## monoclinic KUO(PO$_4$) (No. 15)
r2SCAN+U shifted to the HSE06 gap results
long-wavelength refractive index: 1.72
ε$_∞$: 2.95
optical constant n at 589 nm: 1.74
optical birefringence (λ → ∞): 0.120
birefringence Δn at 589 nm: 0.129
Abbe coefficient: 45

## Ag2HgIrF8 (P2/m)
r2SCAN shifted to the HSE06 gap results
long-wavelength refractive index: 1.90
ε$_∞$: 3.61
optical constant n at 589 nm: 2.51
optical birefringence (λ → ∞): 0.362
birefringence Δn at 589 nm: 1.359
direct optical absorption onset E$_{onset}$ at 1 μm⁻¹: 1.82 eV

## monoclinic C$_{10}$H$_{12}$N$_8$S$_2$Zn (No. 15)
r2SCAN+rVV10 shifted to the HSE06 gap results
long-wavelength refractive index: 1.71
ε$_∞$: 2.93
optical constant n at 589 nm: 1.74
optical birefringence (λ → ∞): 0.277
birefringence Δn at 589 nm: 0.303
Abbe coefficient: 32

## orthorhombic Ti$_2$PS$_{10}$ (No. 18)
r2SCAN+rVV10 shifted to the HSE06 gap results
long-wavelength refractive index: 2.46
ε$_∞$: 6.03
optical constant n at 589 nm: 2.72
optical birefringence (λ → ∞): 0.195
birefringence Δn at 589 nm: 0.339
direct optical absorption onset E$_{onset}$ at 1 μm⁻¹: 1.92 eV